Simulation summary

| crystal | symmetry | theory | mean distance from the Ge site to its 5 nearest neighbours [Å] |
|---|---|---|---|
| Cs$_2$BaGe$_2$Te$_4$ | C2/m, No. 12 | HSE06 | 2.981 |